Computed values

Task: estimate the r²SCAN+rVV10 result for Ba2Zn2Bi2O in #194.
Answer: dNN(Zn–O) 2.00 Å, dNN(Ba–O) 2.69 Å, dNN(Zn–Bi) 2.81 Å and dNN(Ba–Bi) 3.53 Å

Q: What does DFT-r2SCAN give for Ag3Ge5P6 in #217?
A: The energy above the hull (EAH) is 0.0 meV atom⁻¹, the cohesion energy is 3.50 eV/atom and the mass per unit volume is 5.21 g cm⁻³.

Q: What does r²SCAN + spin-orbit coupling give for electron carriers in InSbTe2 in #160 (remark: The undoped crystal's own electrons and holes change the coefficient by 10 μV/K or more up to 10²⁰ per cm³ at 300 K, up to 10²⁰ at 600 K and up to 10²⁰ at 900 K, and the second set's often at heavier doping and lower temperature too. Those values, of which some even have their sign reversed, hang on the overlap, and on giving electrons and holes the same relaxation time. r2SCAN can close a real gap. HSE06 gives these bands no gap)?
A: The Seebeck coefficient at 600 K and a carrier concentration of 1e+18 cm⁻³ is 12 uV/K, the Seebeck coefficient at 600 K and a carrier concentration of 1e+19 cm⁻³ is 6 uV/K, the Seebeck coefficient at 600 K and a carrier concentration of 1e+20 cm⁻³ is -57 uV/K and the Seebeck coefficient at 600 K and a carrier concentration of 1e+21 cm⁻³ is -78 uV/K.

Q: What does DFT-r2SCAN give for RbCuO2 in #63 (at 600 K)?
A: The a-axis lattice thermal conductivity is 0.70 W m-1 K-1, the LTC along the b-axis is 1.1 W m-1 K-1 and the κL along c is 5.8 W m-1 K-1.

Q: What does r²SCAN+U give for MnO2 in I4/m (at 300 K)?
A: The phonon thermal conductivity (κph) is 62 W m-1 K-1, the κL (isotopically pure) is 62 W m-1 K-1, the lattice thermal conductivity at a grain size of 100 nm is 26 W m-1 K-1, the lattice heat diffusivity is 25 mm²/s, the isochoric heat capacity Cv is 2.51 MJ/(m³ K) and the heat-capacity-weighted anharmonic phonon linewidth as a percentage of frequency is 0.43.
Measurements on it find a thermal conductivity of 0.65 W/(m K) (α, 300 K, n-type, hydrothermally synthesized sample).

Task: estimate the HSE06 + spin-orbit coupling result for holes in AgTi2(PO4)3 in R-3c.
Answer: Seebeck coefficient at room temperature and a carrier concentration of 1e+18 cm⁻³ 667 uV/K, Seebeck coefficient at room temperature and a carrier concentration of 1e+19 cm⁻³ 470 uV/K, Seebeck coefficient at room temperature and a carrier concentration of 1e+20 cm⁻³ 281 uV/K and Seebeck coefficient at room temperature and a carrier concentration of 1e+21 cm⁻³ 131 uV/K

Task: estimate the DFT-r2SCAN result for CdP2 in Pna21 (remark: signs depend on the cell's orientation).
Answer: Pockels tensor component r42 (electronic part) 1.30 pm/V, Pockels tensor component r33 (electronic part) 1.27 pm/V, Pockels tensor component r23 (electronic part) 1.35 pm/V, Pockels tensor component r51 (electronic part) -0.65 pm/V and Pockels tensor component r13 (electronic part) -0.71 pm/V

Q: What does DFT-r2SCAN give for Sr4PtO6 in R-3c?
A: The vibrational free energy F_vib at T = 50 K is 52 meV atom⁻¹, the vibrational free energy F_vib at T = 100 K is 50 meV atom⁻¹, the vibrational free energy F_vib at T = 200 K is 37 meV atom⁻¹, the vibrational free energy F_vib at T = 298 K is 17 meV atom⁻¹, the vibrational free energy F_vib at T = 600 K is -86 meV atom⁻¹ and the vibrational free energy F_vib at T = 1000 K is -280 meV atom⁻¹.

Task: estimate the r²SCAN + spin-orbit coupling result for LaAgO3 in Pbcm (remark: The undoped crystal's own electrons and holes change the coefficient by 10 μV/K or more up to 10¹⁸ per cm³ at 900 K, and the second set's often at heavier doping and lower temperature too. Those values hang on the gap, and on giving electrons and holes the same relaxation time. r2SCAN usually makes a gap too narrow. HSE06 gives these bands a gap of 2.71 eV).
Answer: σ/τ (undoped, 900 K) 0.0012 ×10¹⁸ per Ω m s

Task: estimate the r²SCAN + spin-orbit coupling result for mobile holes (h⁺) in Li6Nb2O7 in #2 (remark: The undoped crystal's own electrons and holes change the coefficient by 10 μV/K or more up to 10¹⁹ per cm³ at 600 K and up to 10²⁰ at 900 K, and the second set's often at heavier doping and lower temperature too. Those values hang on the gap, and on giving electrons and holes the same relaxation time. r2SCAN usually makes a gap too narrow. HSE06 gives these bands a gap of 1.28 eV).
Answer: Seebeck coefficient at 600 K and a carrier concentration of 1e+18 cm⁻³ 117 uV/K, Seebeck coefficient at 600 K and a carrier concentration of 1e+19 cm⁻³ 422 uV/K, Seebeck coefficient at 600 K and a carrier concentration of 1e+20 cm⁻³ 341 uV/K and Seebeck coefficient at 600 K and a carrier concentration of 1e+21 cm⁻³ 150 uV/K

Task: estimate the DFT-HSE06 result for DyPt3B in #99.
Answer: ratio of a-axis electrical conductivity to relaxation time at room temperature without doping 390 ×10¹⁸ per Ω m s, ratio of a-axis electrical conductivity to relaxation time at 600 K without doping 400 ×10¹⁸ per Ω m s, ratio of a-axis electrical conductivity to relaxation time at 900 K without doping 400 ×10¹⁸ per Ω m s, undoped electrical conductivity over relaxation time along the c axis at room temperature 500 ×10¹⁸ per Ω m s, undoped electrical conductivity over relaxation time along the c axis at 600 K 500 ×10¹⁸ per Ω m s and undoped electrical conductivity over relaxation time along the c axis at 900 K 500 ×10¹⁸ per Ω m s

Task: estimate the r²SCAN + spin-orbit coupling result for electron carriers in ZnBe2Te3 in #9.
Answer: maximum S²σ/τ at room temperature 14 ×10¹⁰ W/(m K² s), maximum S²σ/τ at 600 K 37 ×10¹⁰ W/(m K² s) and maximum S²σ/τ at 900 K 72 ×10¹⁰ W/(m K² s)

Q: What does DFT-r2SCAN give for Ba2Pt3O8 in #12?
A: The average ħω_LO is 41 meV.

Q: What does DFT-r2SCAN give for BaZnBe2(BO3)2F2 in #147?
A: The % change in a per 1% change in cell volume is 0.12 and the axial strain εc (%) at a volume strain of 1% is 0.76.

Task: estimate the DFT-r2SCAN result for TiMnRhSi in #216 (at 600 K).
Answer: phonon thermal conductivity (κph) 12 W m-1 K-1, κL (isotopically pure) 12 W m-1 K-1, lattice thermal conductivity at a grain size of 100 nm 9.6 W m-1 K-1, lattice heat diffusivity 3.8 mm²/s, isochoric heat capacity Cv 3.19 MJ/(m³ K) and heat-capacity-weighted anharmonic phonon linewidth as a percentage of frequency 0.69

Q: What does r²SCAN + spin-orbit coupling give for mobile holes (h⁺) in TlBS3 in #14?
A: The Seebeck coefficient at 600 K and a carrier concentration of 1e+18 cm⁻³ is 651 uV/K, the Seebeck coefficient at 600 K and a carrier concentration of 1e+19 cm⁻³ is 453 uV/K, the Seebeck coefficient at 600 K and a carrier concentration of 1e+20 cm⁻³ is 259 uV/K and the Seebeck coefficient at 600 K and a carrier concentration of 1e+21 cm⁻³ is 95 uV/K.